Relaxed structures from a DFT study of an O vacancy near the interface of HfO2 on GaAs(110)

They can include metastable forms and reference structures, such as a clean host or a free molecule. Learned potentials proposed many of the starting structures, and made any amorphous part.

A periodic cell (As96Ga96H8Hf78O155, charge +2), relaxed in HSE06:
433
Lattice="11.3358 12.0234 0 -11.3358 12.0234 0 -0.0142 0.5917 27.5038" pbc="T T T"
As 7.048 12.137 0.001
Ga -3.124 14.293 0.108
Ga 8.211 14.291 0.125
As -10.084 12.133 0.307
As 1.255 12.13 0.299
As -4.434 16.396 0.282
As 6.899 16.394 0.287
As 1.318 4.041 0.429
Ga -8.502 14.075 0.434
Ga 2.838 14.071 0.441
As 1.328 16.064 0.438
Ga -2.64 10.376 0.479
Ga 8.695 10.376 0.487
Ga -2.835 6.166 0.634
Ga -8.666 10.163 0.576
Ga 2.667 10.156 0.574
Ga -2.831 18.187 0.633
As 1.296 8.081 0.715
As -3.999 8.32 0.653
As 7.338 8.318 0.652
As 1.306 20.105 0.725
Ga 2.628 6.024 0.798
Ga 2.637 18.048 0.803
As -1.523 2.175 2.2
Ga -5.486 12.213 2.197
Ga 5.846 12.21 2.204
As -1.521 14.198 2.191
Ga 0.018 0.228 2.407
As -7.021 10.247 2.377
As 4.312 10.242 2.376
Ga 0.019 12.251 2.401
As -7.038 14.143 2.415
As 4.297 14.141 2.426
Ga -5.677 16.195 2.412
Ga 5.658 16.195 2.419
Ga -0.031 4.086 2.462
As 4.32 6.207 2.503
Ga -5.634 8.243 2.509
Ga 5.7 8.238 2.504
Ga -0.03 16.107 2.465
As 4.324 18.233 2.51
As -1.386 6.137 2.566
As -1.374 10.249 2.553
As -1.381 18.162 2.564
As -1.375 22.274 2.56
Ga -0.084 8.197 2.702
Ga -0.083 20.224 2.707
As -4.255 12.195 4.348
Ga -2.819 14.18 4.305
Ga 8.512 14.181 4.311
As 1.463 4.153 4.41
Ga -8.467 10.244 4.405
Ga 2.867 10.238 4.404
As -9.905 12.239 4.431
As 1.431 12.235 4.428
As 7.077 12.194 4.355
Ga -8.417 14.185 4.445
As -4.256 16.172 4.419
As 1.465 16.177 4.412
As 7.075 16.172 4.429
Ga -2.866 6.154 4.512
Ga 2.857 6.183 4.489
As -4.231 8.198 4.503
As 7.106 8.195 4.497
Ga -2.838 10.221 4.506
Ga 8.495 10.221 4.511
Ga 2.916 14.182 4.457
Ga -2.862 18.177 4.508
Ga 2.857 18.21 4.493
As 1.47 8.207 4.555
As 1.472 20.235 4.557
As -1.412 2.182 6.346
As -1.407 14.203 6.342
Ga 0.026 4.173 6.399
As -7.082 10.21 6.433
As 4.252 10.203 6.433
Ga -5.646 12.197 6.37
Ga 5.683 12.194 6.375
Ga -5.65 16.189 6.446
Ga 0.029 16.195 6.4
Ga 0.018 0.19 6.456
As -1.403 6.176 6.473
As 4.28 6.178 6.489
Ga -5.666 8.204 6.482
Ga 0.015 8.187 6.529
Ga 5.672 8.199 6.474
As -1.389 10.196 6.489
Ga 0.019 12.209 6.453
As -7.062 14.191 6.477
As 4.269 14.188 6.495
Ga 5.677 16.19 6.455
As -1.395 18.202 6.467
As 4.276 18.207 6.495
Ga 0.016 20.217 6.531
As -1.391 22.225 6.494
As 1.455 4.185 8.388
Ga -8.501 10.215 8.447
Ga 2.83 10.202 8.444
As -4.217 12.183 8.363
As 7.111 12.186 8.37
Ga -2.817 14.201 8.358
Ga 8.509 14.207 8.36
As 1.462 16.208 8.39
Ga -2.833 6.182 8.469
Ga 2.869 6.182 8.501
As -4.243 8.201 8.48
As 1.444 8.173 8.517
As 7.1 8.2 8.468
Ga -2.794 10.183 8.499
Ga 8.541 10.188 8.504
As -9.929 12.206 8.495
As 1.407 12.196 8.497
Ga -8.491 14.187 8.474
Ga 2.838 14.181 8.496
As -4.24 16.2 8.454
As 7.08 16.2 8.466
Ga -2.822 18.205 8.461
Ga 2.862 18.215 8.505
As 1.444 20.212 8.517
As -1.368 2.206 10.345
Ga -5.657 12.19 10.335
Ga 5.66 12.192 10.333
As -1.353 14.221 10.345
Ga 0.06 4.199 10.372
Ga 5.654 8.224 10.443
Ga -5.698 16.194 10.443
Ga 0.068 16.216 10.37
As -1.422 6.162 10.471
As 4.268 6.202 10.53
Ga 0.045 8.128 10.53
Ga -5.692 8.233 10.459
As -1.342 10.149 10.512
As -7.133 10.221 10.472
As 4.204 10.21 10.468
Ga 0.017 12.194 10.544
As -7.091 14.177 10.486
As 4.226 14.174 10.532
Ga 5.616 16.198 10.454
As -1.391 18.193 10.452
As 4.254 18.233 10.538
Ga 0.05 20.173 10.532
As -1.348 22.195 10.52
Ga 0.021 24.236 10.546
As -4.046 12.181 12.198
As 7.274 12.207 12.202
As 1.535 4.167 12.331
Ga -2.827 14.294 12.263
Ga 8.5 14.327 12.269
Ga -2.97 6.204 12.382
As 7.05 8.215 12.433
As -4.294 16.21 12.444
As 1.518 16.193 12.351
Ga -2.928 18.222 12.353
As -4.324 8.224 12.47
Ga -2.776 10.109 12.488
Ga 8.566 10.124 12.509
Ga -8.591 10.215 12.492
Ga 2.728 10.19 12.473
As 6.992 16.205 12.472
As 1.454 8.1 12.571
As -9.968 12.232 12.643
Ga -8.421 14.148 12.58
Ga 2.868 14.141 12.625
As 1.453 20.147 12.572
Ga 2.983 6.135 12.656
As 1.352 12.206 12.661
Ga 2.962 18.172 12.661
Ga -5.644 12.092 13.924
Ga 5.677 12.065 13.912
As -1.304 2.356 14.211
Ga 0.015 4.51 14.153
As -1.303 14.361 14.238
Ga 0.005 16.536 14.183
As -1.656 6.237 14.414
Ga -0.159 8.197 14.411
As 4.185 10.146 14.383
As -7.183 10.243 14.419
As -1.658 18.276 14.42
Ga -0.165 20.245 14.405
Ga 5.711 8.18 14.485
Ga -5.692 8.264 14.526
Ga -5.628 16.173 14.525
Ga -0.232 12.202 14.634
Ga 11.134 12.242 14.621
As -6.974 14.076 14.558
Ga 5.663 16.194 14.569
As -1.567 10.177 14.681
As 4.252 14.07 14.703
As -1.548 22.238 14.691
As 4.314 6.167 14.766
As 4.281 18.22 14.78
H -2.371 14.398 15.315
H 8.992 14.436 15.311
O 1.179 5.084 15.432
O 1.196 17.092 15.445
O 6.507 11.634 15.598
O -4.831 11.691 15.59
H 6.656 8.441 15.702
H -4.745 8.487 15.753
O -4.308 16.157 15.971
O 7.018 16.158 15.959
O 0.403 8.041 16.316
O 0.411 20.079 16.31
O 0.076 0.748 16.514
Hf 4.538 11.839 16.466
Hf -6.981 11.98 16.599
O 0.045 12.691 16.553
Hf -3.004 5.624 16.738
Hf -3.001 17.636 16.736
Hf 1.563 6.286 16.828
Hf 1.566 18.349 16.802
O -2.696 7.884 17.201
O -2.662 19.958 17.227
O -2.298 3.825 17.327
Hf -1.134 9.049 17.308
O -2.273 15.826 17.319
Hf -1.082 21.116 17.335
O -4.793 6.324 17.428
Hf -4.135 11.569 17.382
Hf 7.307 11.645 17.399
O 5.772 13.21 17.444
O -4.787 18.344 17.442
O -8.61 10.806 17.483
O 2.899 11.124 17.541
O -5.46 13.217 17.459
O -8.26 13.262 17.468
Hf -0.949 2.353 17.631
O 3.249 7.562 17.616
O 8.478 13.367 17.612
Hf -1.007 14.301 17.629
Hf -4.435 14.905 17.627
Hf 6.891 14.908 17.607
O 3.248 19.587 17.596
O 2.896 4.973 17.733
O -5.977 10.532 17.748
O 5.433 10.458 17.717
O -2.776 13.327 17.732
O -2.356 10.669 17.837
O 9.016 10.694 17.826
O 5.08 15.855 17.803
O 2.875 17.056 17.79
O -6.245 15.824 17.85
O 0.223 5.557 18.031
Hf 4.641 5.99 17.993
O 0.246 17.59 18.02
Hf 4.652 18.052 17.992
Hf 1.154 12.039 18.137
Hf -10.043 12.236 18.062
O 1.446 14.226 18.09
O 1.064 2.496 18.203
Hf -8.136 15.086 18.389
Hf 3.193 15.222 18.434
Hf -7.641 9.348 18.469
Hf 3.782 9.339 18.478
O 0.091 10.369 18.619
O -2.624 5.961 18.746
O -2.593 17.997 18.725
O 0.062 22.477 18.71
Hf -3.915 7.575 18.937
Hf -3.893 19.617 18.919
O -0.727 7.94 19.049
O 10.783 12.988 19.112
O -0.683 19.989 19.057
O -6.063 7.757 19.227
O 5.276 7.823 19.21
O -0.507 12.958 19.15
O -4.117 11.809 19.49
O 7.274 11.792 19.471
Hf -0.793 5.925 19.638
Hf -2.077 11.73 19.631
Hf 9.357 11.691 19.648
O 7.138 15.234 19.646
O -0.834 15.413 19.62
Hf -0.756 17.996 19.619
O -0.927 3.488 19.678
O -4.155 15.255 19.653
O 2.173 9.146 19.836
O -3.674 9.3 19.859
O 7.729 9.296 19.883
O 2.161 21.12 19.872
O 2.241 3.778 20.05
O 1.935 12.597 20.003
O -9.41 12.742 19.986
O -6.994 14.202 20.036
O 4.296 14.204 19.989
O 2.191 15.835 20.036
O -6.385 17.291 19.957
O 4.913 17.255 19.96
O -7.121 10.382 20.216
O 4.258 10.372 20.204
Hf 0.711 2.441 20.443
Hf 0.167 9.119 20.382
Hf 0.179 21.192 20.394
Hf 0.766 14.375 20.476
Hf -5.068 10.486 20.675
Hf 6.318 10.477 20.67
O -4.094 6.839 20.832
O -4.08 18.862 20.813
Hf -2.573 3.405 20.93
Hf -2.519 15.433 20.909
O 0.67 6.41 21.024
O -1.2 10.58 21.033
O -2.404 13.286 20.984
O 8.939 13.276 20.981
Hf -5.791 15.504 20.956
Hf 5.524 15.482 20.965
O 0.678 18.434 21.041
O -1.18 22.634 21.126
O -1.942 5.294 21.231
Hf -7.844 12.644 21.241
Hf 3.516 12.603 21.23
O -1.895 17.311 21.189
Hf 5.269 6.808 21.266
Hf 5.253 18.812 21.262
O 3.297 7.085 21.421
O 3.29 19.099 21.461
Hf 2.262 5.186 21.562
O -5.914 12.125 21.618
O 5.456 12.128 21.585
Hf 2.248 17.218 21.59
O -1.275 8.052 21.688
Hf 3.132 9.171 21.732
O -1.281 20.078 21.699
Hf -8.205 9.18 21.752
O -6.047 8.827 21.876
O 5.3 8.835 21.875
O 0.156 1.31 22.087
O 0.895 3.714 22.114
O 0.154 13.307 22.094
O 0.9 15.7 22.11
O -4.086 16.372 22.089
O 7.2 16.366 22.1
O 1.156 8.909 22.214
O -7.214 16.336 22.22
O 4.101 16.317 22.223
O 1.151 20.95 22.242
O -3.785 10.879 22.33
O 7.543 10.86 22.347
O 2.883 13.899 22.534
Hf -3.169 6.268 22.587
O -8.279 11.082 22.555
O 3.08 11.066 22.551
O -8.442 13.92 22.58
Hf -3.14 18.296 22.563
Hf -2.132 9.585 22.738
O -5.405 14.368 22.698
O 5.913 14.35 22.699
O -2.036 2.999 22.849
O -2.01 15.029 22.839
Hf -2.13 21.605 22.769
Hf -1.684 12.936 22.894
Hf 9.669 12.932 22.887
Hf 0.194 7.252 23.077
Hf 0.197 19.291 23.086
O -5.46 6.517 23.181
O -5.456 18.54 23.173
O -3.591 8.284 23.328
O -3.59 20.295 23.333
O 1.778 5.909 23.376
Hf -5.084 12.296 23.409
Hf 6.252 12.288 23.402
O 1.758 17.918 23.393
O -1.356 6.066 23.624
O -1.341 18.076 23.606
Hf 0.952 2.427 23.748
O -1.299 11.152 23.785
O 10.022 11.157 23.821
Hf 0.941 14.444 23.763
Hf -5.534 8.654 23.915
Hf 5.805 8.657 23.915
O 3.533 8.846 23.939
O -7.802 8.854 23.948
Hf -7.109 15.087 23.949
Hf 4.221 15.074 23.949
O -3.431 13.187 24.044
O 7.9 13.172 24.046
Hf -3.735 15.235 23.997
Hf 7.599 15.217 24.027
O -1.072 8.613 24.179
O -1.076 20.627 24.2
O -5.792 10.615 24.284
O 5.537 10.616 24.289
O -3.533 5.327 24.479
O -6.747 12.992 24.473
O 4.576 12.985 24.461
O -3.522 17.364 24.463
O -0.615 1.458 24.615
Hf -7.92 11.389 24.554
Hf 3.413 11.378 24.553
O 1.717 12.445 24.647
O -0.627 13.473 24.62
O -9.615 12.446 24.663
O 2.429 3.234 24.827
O 4.01 5.055 24.775
O 2.427 15.243 24.826
O 4 17.071 24.774
O 0.183 4.24 24.892
O 0.183 16.252 24.902
O -5.412 15.574 24.999
O 5.908 15.563 25.004
O 0.884 7.286 25.166
Hf -5.517 17.713 25.202
Hf 5.808 17.709 25.207
O 0.888 19.31 25.176
Hf 2.034 5.26 25.291
O 0.965 9.88 25.329
Hf 2.032 17.277 25.307
O 0.959 21.904 25.343
Hf -1.52 5.097 25.385
Hf -0.024 11.669 25.403
Hf -1.521 17.124 25.378
Hf -0.024 23.702 25.414
O -5.645 7.626 25.559
O 5.688 7.629 25.556
Hf 2.553 8.543 25.676
Hf 2.552 20.572 25.684
O -2.526 3.384 25.783
O -2.525 15.416 25.773
Hf -0.601 8.578 26.091
Hf -0.597 20.606 26.112
O -7.916 10.328 26.308
O 3.421 10.32 26.306
O 3.111 6.771 26.417
O 3.117 18.795 26.42
O -1.599 6.794 26.566
O -1.322 10.434 26.592
O -1.595 18.813 26.569
O -1.318 22.46 26.611
H -7.455 14.649 26.782
H 3.886 14.649 26.789
H -4.914 8.863 26.962
H 6.428 8.865 26.958
As -4.299 12.729 27.496

A periodic cell (As96Ga96H8Hf78O155, charge +1, net moment 1 μB), relaxed in HSE06:
433
Lattice="11.3358 12.0234 0 -11.3358 12.0234 0 -0.0142 0.5917 27.5038" pbc="T T T"
As 7.049 12.136 0.001
Ga -3.122 14.292 0.106
Ga 8.213 14.291 0.118
As -10.088 12.128 0.306
As 1.25 12.128 0.3
As -4.434 16.393 0.282
As 6.9 16.393 0.288
As 1.316 4.039 0.43
Ga -8.508 14.07 0.434
Ga 2.831 14.07 0.438
As 1.32 16.061 0.429
Ga -2.64 10.374 0.474
Ga 8.695 10.37 0.479
Ga -2.833 6.164 0.632
Ga -8.672 10.155 0.573
Ga 2.663 10.154 0.573
Ga -2.829 18.184 0.627
As 1.291 8.079 0.716
As -4.001 8.318 0.652
As 7.335 8.313 0.652
As 1.297 20.099 0.72
Ga 2.625 6.023 0.796
Ga 2.63 18.044 0.796
As -1.526 2.175 2.199
Ga -5.49 12.212 2.196
Ga 5.845 12.21 2.204
As -1.524 14.198 2.191
Ga 0.013 0.226 2.406
As -7.027 10.245 2.375
As 4.309 10.242 2.376
Ga 0.016 12.25 2.4
As -7.042 14.142 2.415
As 4.294 14.142 2.423
Ga -5.68 16.195 2.41
Ga 5.656 16.196 2.417
Ga -0.032 4.084 2.462
As 4.316 6.207 2.502
Ga -5.638 8.241 2.506
Ga 5.697 8.238 2.505
Ga -0.031 16.107 2.46
As 4.318 18.231 2.504
As -1.388 6.137 2.566
As -1.378 10.248 2.552
As -1.385 18.16 2.563
As -1.38 22.271 2.557
Ga -0.086 8.198 2.702
Ga -0.086 20.222 2.703
As -4.261 12.196 4.348
Ga -2.824 14.181 4.302
Ga 8.509 14.182 4.311
As 1.459 4.154 4.411
Ga -8.472 10.244 4.404
Ga 2.865 10.241 4.407
As -9.91 12.239 4.431
As 1.428 12.238 4.428
As 7.072 12.196 4.358
Ga -8.422 14.185 4.446
As -4.262 16.172 4.419
As 1.461 16.179 4.409
As 7.071 16.173 4.428
Ga -2.869 6.155 4.511
Ga 2.853 6.185 4.489
As -4.235 8.198 4.501
As 7.1 8.197 4.5
Ga -2.842 10.222 4.505
Ga 8.491 10.222 4.51
Ga 2.914 14.184 4.455
Ga -2.868 18.178 4.506
Ga 2.853 18.211 4.489
As 1.467 8.21 4.556
As 1.466 20.236 4.556
As -1.417 2.184 6.346
As -1.413 14.206 6.339
Ga 0.022 4.175 6.401
As -7.089 10.211 6.433
As 4.247 10.209 6.438
Ga -5.652 12.198 6.371
Ga 5.681 12.198 6.382
Ga -5.657 16.192 6.447
Ga 0.023 16.198 6.397
Ga 0.013 0.192 6.457
As -1.406 6.18 6.472
As 4.273 6.183 6.49
Ga -5.67 8.207 6.481
Ga 0.011 8.192 6.531
Ga 5.666 8.204 6.481
As -1.394 10.201 6.489
Ga 0.015 12.213 6.453
As -7.068 14.192 6.478
As 4.265 14.193 6.493
Ga 5.674 16.194 6.455
As -1.403 18.205 6.467
As 4.271 18.21 6.491
Ga 0.009 20.22 6.531
As -1.398 22.227 6.494
As 1.449 4.189 8.39
Ga -8.509 10.217 8.448
As -4.225 12.187 8.364
As 7.104 12.191 8.38
Ga -2.826 14.207 8.354
Ga 8.505 14.21 8.363
As 1.452 16.214 8.387
Ga -2.835 6.187 8.469
Ga 2.862 6.189 8.504
As -4.247 8.206 8.478
As 1.439 8.181 8.518
As 7.09 8.207 8.476
Ga -2.797 10.189 8.501
Ga 2.827 10.211 8.456
Ga 8.534 10.194 8.508
As -9.938 12.209 8.496
As 1.401 12.204 8.495
Ga -8.498 14.19 8.476
Ga 2.834 14.189 8.495
As -4.25 16.205 8.453
As 7.078 16.205 8.466
Ga -2.833 18.213 8.461
Ga 2.855 18.22 8.502
As 1.434 20.215 8.518
As -1.376 2.21 10.349
Ga -5.665 12.193 10.338
As -1.364 14.23 10.336
Ga 0.054 4.203 10.377
Ga 5.66 12.196 10.354
Ga -5.709 16.201 10.444
Ga 0.052 16.228 10.367
As -1.421 6.172 10.469
As 4.259 6.211 10.531
Ga 0.045 8.139 10.536
Ga -5.696 8.238 10.458
Ga 5.643 8.236 10.458
As -7.141 10.223 10.471
As -1.347 10.158 10.513
As 4.193 10.22 10.483
Ga 0.012 12.206 10.544
As -7.1 14.181 10.487
As 4.223 14.181 10.524
Ga 5.614 16.202 10.455
As -1.412 18.204 10.456
As 4.251 18.237 10.528
Ga 0.037 20.18 10.536
As -1.361 22.201 10.526
Ga 0.012 24.24 10.551
As -4.056 12.186 12.199
As 7.244 12.21 12.24
As 1.526 4.173 12.335
Ga -2.843 14.303 12.252
Ga 8.482 14.318 12.27
As 1.508 16.202 12.338
Ga -2.971 6.21 12.376
As -4.309 16.219 12.444
Ga -2.955 18.24 12.36
As -4.327 8.229 12.467
As 7.02 8.235 12.462
Ga -2.779 10.116 12.494
Ga 8.548 10.137 12.518
Ga -8.602 10.217 12.493
Ga 2.733 10.209 12.507
As 6.993 16.215 12.47
As 1.453 8.114 12.575
As -9.975 12.238 12.644
Ga -8.426 14.155 12.586
Ga 2.87 14.159 12.62
Ga 2.958 18.175 12.649
As 1.446 20.148 12.57
Ga 2.973 6.144 12.659
As 1.349 12.224 12.651
Ga -5.654 12.103 13.928
Ga 5.633 12.116 13.963
As -1.318 2.348 14.21
Ga -0.001 4.503 14.156
As -1.324 14.358 14.213
Ga -0.018 16.523 14.163
As -1.664 6.24 14.412
Ga -0.162 8.196 14.416
As -7.185 10.245 14.412
As 4.148 10.22 14.441
As -1.667 18.273 14.41
Ga -0.159 20.228 14.418
Ga 5.659 8.242 14.518
Ga -5.703 8.26 14.52
Ga -5.637 16.183 14.533
Ga -0.228 12.214 14.624
Ga 11.129 12.239 14.628
As -6.985 14.085 14.566
Ga 5.66 16.2 14.567
As -1.561 10.185 14.679
As 4.248 14.11 14.681
As -1.542 22.228 14.689
As 4.302 6.184 14.766
As 4.265 18.225 14.765
H -2.38 14.408 15.296
H 8.98 14.43 15.311
O 1.158 5.065 15.441
O 1.149 17.062 15.45
O -4.847 11.686 15.594
O 6.453 11.716 15.63
H -4.751 8.473 15.744
H 6.613 8.476 15.736
O -4.309 16.153 15.969
O 7.011 16.161 15.969
O 0.402 8.031 16.314
O 0.408 20.048 16.314
O 0.083 0.744 16.514
O 0.073 12.716 16.518
Hf 4.42 11.946 16.61
Hf -6.97 11.954 16.61
Hf -3.012 5.625 16.737
Hf -3.001 17.636 16.733
Hf 1.572 6.275 16.825
Hf 1.577 18.295 16.812
O -2.689 7.893 17.204
O -2.666 19.935 17.217
O -2.286 3.826 17.317
Hf -1.117 9.06 17.315
O -2.256 15.835 17.303
Hf -1.091 21.105 17.328
O -4.805 6.313 17.44
Hf -4.114 11.595 17.378
Hf 7.258 11.635 17.404
O -4.791 18.334 17.439
O -8.601 10.782 17.485
O 2.818 10.944 17.529
O -8.251 13.242 17.471
O -5.46 13.22 17.46
O 5.812 13.232 17.509
Hf -0.944 2.348 17.638
O 3.248 7.533 17.628
Hf -0.952 14.34 17.641
Hf -4.413 14.896 17.626
Hf 6.923 14.905 17.628
O 3.239 19.526 17.641
O 2.901 4.949 17.718
O -2.778 13.334 17.718
O 8.509 13.354 17.664
O 2.899 16.951 17.715
O -5.966 10.524 17.76
O 5.395 10.515 17.768
O -2.352 10.666 17.832
O 8.989 10.675 17.817
O -6.237 15.817 17.858
O 5.098 15.829 17.856
Hf 4.644 5.969 18.002
Hf 4.645 17.986 18.019
O 0.244 5.565 18.053
Hf 1.2 12.111 18.098
Hf -10.034 12.224 18.061
O 1.216 14.367 18.135
O 0.27 17.576 18.06
O 1.079 2.486 18.203
Hf -8.126 15.071 18.386
Hf 3.21 15.082 18.379
Hf -7.634 9.317 18.474
Hf 3.747 9.325 18.481
O 0.104 10.405 18.63
O -2.617 5.965 18.74
O -2.597 17.985 18.727
O 0.056 22.471 18.691
Hf -3.915 7.578 18.932
Hf -3.898 19.602 18.92
O -0.528 0.961 19.12
O -0.715 7.955 19.052
O -0.516 12.956 19.145
O -0.692 19.985 19.054
O -6.056 7.763 19.234
O 5.282 7.792 19.22
O -4.108 11.806 19.485
O 7.276 11.794 19.491
Hf -0.788 5.942 19.642
Hf -2.058 11.731 19.618
Hf 9.352 11.7 19.615
O -0.87 15.449 19.642
Hf -0.766 17.99 19.633
O -0.916 3.482 19.676
O 7.159 15.25 19.661
O -4.161 15.254 19.657
O 2.17 9.116 19.852
O -3.663 9.294 19.868
O 7.704 9.282 19.879
O 2.157 21.116 19.867
O -9.401 12.727 19.986
O 1.972 12.681 19.951
O -6.99 14.187 20.042
O 4.336 14.183 20.013
O 2.252 15.789 20.021
O -6.4 17.276 19.971
O 4.92 17.265 19.987
O 2.253 3.769 20.05
O -7.123 10.367 20.213
O 4.237 10.367 20.218
Hf 0.721 2.433 20.437
Hf 0.17 9.149 20.376
Hf 0.756 14.413 20.437
Hf 0.172 21.194 20.381
Hf -5.065 10.484 20.659
Hf 6.306 10.478 20.662
O -4.083 6.835 20.83
O -4.078 18.85 20.817
Hf -2.556 3.403 20.935
Hf -2.532 15.431 20.917
O 0.674 6.397 21.037
O -1.201 10.598 21.048
O -2.407 13.287 20.982
O 8.95 13.281 20.977
Hf -5.795 15.494 20.961
Hf 5.53 15.483 20.966
O 0.683 18.415 21.042
O -1.194 22.634 21.102
O -1.932 5.296 21.231
Hf -7.842 12.634 21.244
Hf 3.519 12.607 21.23
O -1.906 17.313 21.206
Hf 5.271 6.809 21.259
Hf 5.264 18.834 21.262
O 3.299 7.078 21.437
O 3.296 19.099 21.454
Hf 2.27 5.176 21.563
O -5.913 12.114 21.616
O 5.448 12.118 21.602
Hf 2.272 17.196 21.561
O -1.271 8.057 21.68
Hf -8.208 9.174 21.747
Hf 3.132 9.168 21.74
O -1.275 20.074 21.685
O -6.045 8.836 21.883
O 5.298 8.831 21.88
O 0.167 1.301 22.085
O 0.902 3.706 22.114
O 0.169 13.309 22.071
O 0.916 15.707 22.095
O -4.095 16.363 22.102
O 7.217 16.361 22.114
O 1.151 8.916 22.219
O -7.216 16.317 22.234
O 4.107 16.3 22.237
O 1.148 20.946 22.233
O 7.539 10.85 22.348
O -3.793 10.866 22.329
Hf -3.163 6.264 22.586
O -8.277 11.074 22.558
O 3.07 11.067 22.553
O -8.439 13.907 22.587
O 2.899 13.888 22.56
Hf -3.146 18.289 22.572
Hf -2.132 9.584 22.734
O 5.93 14.345 22.706
O -5.401 14.353 22.703
O -2.006 15.024 22.844
Hf -2.127 21.601 22.753
O -2.019 2.995 22.856
Hf -1.664 12.934 22.876
Hf 9.677 12.927 22.876
Hf 0.199 7.251 23.067
Hf 0.207 19.274 23.066
O -5.454 6.516 23.181
O -5.451 18.536 23.174
O -3.587 8.279 23.331
O -3.584 20.29 23.333
O 1.784 5.905 23.379
Hf -5.074 12.284 23.404
Hf 6.263 12.279 23.406
O 1.781 17.913 23.375
O -1.35 6.065 23.623
O -1.34 18.078 23.61
Hf 0.957 2.42 23.745
Hf 0.963 14.434 23.739
O -1.297 11.151 23.785
O -1.304 23.173 23.807
Hf -5.526 8.654 23.918
Hf 5.813 8.652 23.913
O 3.535 8.849 23.945
O -7.799 8.852 23.95
O -3.419 13.174 24.038
O 7.913 13.166 24.045
Hf -7.106 15.074 23.956
Hf 4.232 15.064 23.957
Hf -3.73 15.219 24.001
Hf 7.605 15.211 24.02
O -1.074 8.61 24.175
O -1.071 20.622 24.184
O -5.785 10.611 24.296
O 5.544 10.608 24.297
O -3.524 5.324 24.483
O -6.74 12.983 24.476
O 4.591 12.977 24.474
O -3.516 17.352 24.47
O -0.609 1.449 24.612
Hf -7.912 11.38 24.554
Hf 3.422 11.373 24.551
O -0.608 13.473 24.604
O -9.61 12.435 24.668
O 1.725 12.436 24.654
O 2.432 3.227 24.831
O 4.014 5.047 24.783
O 2.432 15.239 24.824
O 4.01 17.064 24.781
O 0.187 4.236 24.892
O 0.192 16.252 24.887
O -5.407 15.566 25.004
O 5.921 15.56 25.011
O 0.884 7.285 25.164
Hf -5.512 17.707 25.196
Hf 5.817 17.706 25.203
O 0.892 19.301 25.163
Hf 2.036 5.256 25.287
O 0.961 9.876 25.332
Hf 2.037 17.275 25.287
O 0.959 21.895 25.34
Hf -1.515 5.094 25.382
Hf -0.022 11.669 25.397
Hf -1.511 17.115 25.374
Hf -0.023 23.695 25.406
O -5.641 7.623 25.56
O 5.694 7.623 25.555
Hf 2.55 8.542 25.675
Hf 2.552 20.565 25.678
O -2.518 3.382 25.789
O -2.516 15.407 25.779
Hf -0.603 8.577 26.084
Hf -0.598 20.599 26.092
O -7.917 10.32 26.31
O 3.418 10.318 26.309
O 3.109 6.771 26.419
O 3.114 18.792 26.418
O -1.599 6.791 26.567
O -1.325 10.434 26.59
O -1.594 18.807 26.565
O -1.323 22.451 26.601
H -7.456 14.64 26.787
H 3.884 14.643 26.791
H -4.914 8.857 26.961
H 6.422 8.857 26.96
As -4.301 12.729 27.497
